Simulation summary

gaseous Rh(CH3N(CH3)NH)Cl2
functional: PW6B95-D3(BJ)//ωB97X-D3(BJ)
energy of the triplet relative to the singlet: 24.6 kJ/mol

hydroxylated monoclinic ZrO2(-111) surface (4.5 bridging OH/nm²), surface Zr atom (bonded to 6 O, and to Cl of the adsorbate; 1.5 Å below the adsorbate-free surface's top heavy atom) beside reacted SOCl2 (split into OS (on O and Zr), HCl (with H from the slab, on Zr) and Cl (on Zr)), coverage 0.75 per nm²
functional: HSE06 ΔSCF on r²SCAN+rVV10 geometries
remark: its lab check passed, but had no case like this; its calibration, in a metal, may not carry over; other products may be lower; less sure for a transition metal in a compound
core-level Zr 3d5/2 binding energy (from the vacuum level of the adsorbate-free surface, calibrated to one measured line): 186.28 eV

complex of IrH4F2 with AlH2F formed when IrH3F3 and AlH3 exchange ligands in the gas phase, quartet
functional: ωB97X-D3(BJ)
Ir-F distance (bond that the reaction breaks): 3.90 Å
Ir-F Mayer bond order (bond that the reaction breaks): 0.00
Al-H distance (bond that the reaction breaks): 3.61 Å
Al-H Mayer bond order (bond that the reaction breaks): 0.00
Ir-H distance (bond that the reaction forms): 1.63 Å
Ir-H Mayer bond order (bond that the reaction forms): 0.81

unpassivated InAs(110) surface, reaction ZnEt2 → ZnEt* + Et* (dissociative adsorption), 1.57 nm² cell
functional: ωB97M-V//r²SCAN+rVV10
remark: not checked against measurements
adsorption energy before reaction (negative if bound): -1.02 eV
reaction energy (from the separated reactants to the product): -1.27 eV
reaction energy (from the separated reactants to the product, at the best site found): -1.40 eV

reaction HfCp2Cl* → HfCp2* + Cl* on Hf/N-terminated HfN(100)
functional: harmonic transition-state theory on r²SCAN+rVV10//rev-vdW-DF2
remark: the same calculation in rev-vdW-DF2 missed its lab check on barriers
log10 of the forward rate constant in s⁻¹ (200 °C): 6.9
log10 of the forward rate constant in s⁻¹ (300 °C): 7.9
log10 of the forward rate constant in s⁻¹ (400 °C): 8.6
log10 of the backward rate constant in s⁻¹ (300 °C, per site at unit coverages): 8.9

Cu(hfac)2 adsorbed on Al/Cu-terminated η2-CuAl(001) (axes b < c < a), hfac: hexafluoroacetylacetonate
functional: optB88-vdW//rev-vdW-DF2
remark: the same calculation in rev-vdW-DF2 missed its lab check
adsorption energy (negative if bound): -5.73 eV
formation energy (against Cu(s), H2O(g), CH4(g), HF(g) and H2(g)): 14.21 eV

reaction Rh(EtCp)(cod)* → Rh(EtCp)* + cod* on Rh(211), cod: 1,5-cyclooctadiene
functional: harmonic transition-state theory on r²SCAN+rVV10//rev-vdW-DF2
remark: the same calculation in rev-vdW-DF2 missed its lab check on barriers; an adsorbate's ring lies on the surface, and has nearly left its metal; the barrier may be far too high, as the path may not begin at the reactant's lowest pose; DFT didn't follow the whole path; the slab's lower magnetic state isn't used
log10 of the forward rate constant in s⁻¹ (200 °C): 7.6
log10 of the forward rate constant in s⁻¹ (300 °C): 8.5
log10 of the forward rate constant in s⁻¹ (400 °C): 9.0
log10 of the backward rate constant in s⁻¹ (300 °C, per site at unit coverages): -6.7

SiCl3I* → SiCl3* + I* on Co/Si-terminated CoSi2(110)
functional: harmonic transition-state theory on rev-vdW-DF2
remark: this method missed its lab check on barriers
log10 of the forward rate constant in s⁻¹ (200 °C): 9.1
log10 of the forward rate constant in s⁻¹ (300 °C): 9.6
log10 of the forward rate constant in s⁻¹ (400 °C): 10.1
log10 of the backward rate constant in s⁻¹ (300 °C, per site at unit coverages): -1.7
log10 of the reaction probability per collision from the gas (300 °C): -1.3

complex of TiH2F2 with AlH2F formed when TiHF3 and AlH3 exchange ligands in the gas phase, singlet
functional: PW6B95-D3(BJ)//ωB97X-D3(BJ)
remark: not checked against measurements
enthalpy at 298 K relative to the separated reactants: -105.7 kJ/mol

SiO2/4H-SiC(11-20) interface, O atom (bonded to 2 Si at 1.62 to 1.63 Å with an angle of 139°; 3.2 Å from the defect's centre; 3.5 Å into the amorphous SiO2 from the other interface) at interstitial C (charge -1; spin moment 1 μB; 4.5 Å into the amorphous SiO2 from the interface) in a stack
functional: PBEsol ΔSCF on HSE06 geometries
remark: atoms' shifts narrowly missed their lab check; one small model of the interface
initial-state part of the O 1s shift (relative to the mean line inside the amorphous SiO2 without the defect): -0.08 eV
final-state (screening) part of the O 1s shift (relative to the mean line inside the amorphous SiO2 without the defect): -0.15 eV

amorphous In-Ga oxide (In:Ga = 2:1), Ga atom (bonded to 4 O; 3.10 Å from the defect) at interstitial H (charge -1; as H on metal; nearest metals In at 1.9 Å, In at 2.3 Å, Ga at 3.0 Å, Ga at 3.1 Å and In at 3.2 Å)
functional: HSE06 on r²SCAN geometries
remark: such values missed their lab check; a learned potential made the glass; usually not the lowest form at this charge
quadrupole coupling C_Q of ⁷¹Ga: 22.7 MHz

(101)-oriented alpha-cristobalite SiO2 with a silanol number of 4.9 OH/nm2 (all single silanols), reaction O-H* + Ta(NtBu)(NEtMe)3 → O-Ta(NtBu)(NEtMe)2* + HNEtMe (first ligand exchange), 1.63 nm² cell
functional: HSE06-D3(BJ)//r²SCAN+rVV10
remark: r2SCAN+rVV10 missed its lab check on barriers; no saddle was found; the barrier from the intact adsorbed state is unknown
overall barrier (largest rise from any state to a later one, desorption included): 0.36 eV

*CHCHCO → *CHCHC + *O over Ir(100)
functional: harmonic transition-state theory on RPBE//rev-vdW-DF2
log10 of the forward rate constant in s⁻¹ (200 °C): 0.6
log10 of the forward rate constant in s⁻¹ (300 °C): 2.6
log10 of the forward rate constant in s⁻¹ (400 °C): 4.0
log10 of the backward rate constant in s⁻¹ (300 °C, per site at unit coverages): 5.7

dimerized silicon (100)-(2×1) with one Si–H bond per dimer atom, reaction Si-H* + Ti(NMe2)4 → Si-NMe2* + TiH(NMe2)3 (ligand's swap with surface hydrogen), 1.18 nm² cell
functional: transition-state theory on rev-vdW-DF2//r²SCAN+rVV10
remark: not checked against measurements; the products lie above the transition state
log10 of the rate constant of crossing the barrier in s⁻¹ (from the adsorbed state, 100 °C): 0.0
log10 of the rate constant of crossing the barrier in s⁻¹ (from the adsorbed state, 200 °C): 2.6
log10 of the rate constant of crossing the barrier in s⁻¹ (from the adsorbed state, 300 °C): 4.3
log10 of the rate constant of crossing the barrier in s⁻¹ (from the adsorbed state, 400 °C): 5.5

the gas-phase ion-pair formation e⁻ + W(CO)5(NMe3) → W(CO)5⁻ + NMe3⁺ + e⁻
functional: B2GP-PLYP-D3(BJ)//ωB97X-D3(BJ)
remark: not checked against measurements
thermochemical threshold energy at 0 K: 7.31 eV

Pd_Si in IrSi(011) (Si termination, depth 2.7 Å), axes b < a < c
functional: BEEF-vdW on rescaled rev-vdW-DF2 geometries
remark: the same calculation in rev-vdW-DF2 missed its lab check on pure metals
substitution energy (Pd taken from solid Pd, Si returned to solid Si): 3.07 eV